With BEEF-vdW, we obtain for 211 MAX phase Nb2AlC a D(E) averaged from about 0.4 eV below to about 0.4 eV above E_F of 0.367 states/eV per atom.
With r2SCAN meta-GGA, we obtain for the neutral point defect V(Y) (site 3 of 3) in MgY5Sc4 intermetallic (P4/mmm, #123) (40-atom cell) a D(E) averaged from about 0.4 eV below to about 0.4 eV above E_F of 1.498 states/eV per atom.
Calculations on MnAu2Ag6 intermetallic (P-1, #2) with HISS yield a D(E) averaged from about 0.4 eV below to about 0.4 eV above E_F of 0.228 states/eV per atom, a spin polarisation of the electronic states near the Fermi level of -5.60 % and a highest spin magnetic moment among all atomic sites of 4.625 Bohr magnetons.
With DFT (PBEsol), we obtain for MoGeSi (Fmm2) a D(E) averaged from about 0.4 eV below to about 0.4 eV above E_F of 0.179 states/eV per atom.
Calculations on Y5CS5 (P-1, #2) with HSE06 hybrid DFT yield a D(E) averaged from about 0.4 eV below to about 0.4 eV above E_F of 0.180 states/eV per atom.
With r2SCAN meta-GGA, we obtain for the point defect Hg(Al) in PtPdAl intermetallic (Pnma, #62) (1 in 8) a D(E) averaged from about 0.4 eV below to about 0.4 eV above E_F of 0.331 states/eV per atom.
With r2SCAN meta-GGA, we obtain for Ge substituting for Sn in Ta3Sn (Pm-3n) (1 in 8) a D(E) averaged from about 0.4 eV below to about 0.4 eV above E_F of 0.905 states/eV per atom.
Calculations on La substituting for Ba in Ba2CuGa3Ge4 (P-4m2) (25% La) with DFT (PBEsol) (remark: doubtful) yield a D(E) averaged from about 0.4 eV below to about 0.4 eV above E_F of 0.347 states/eV per atom.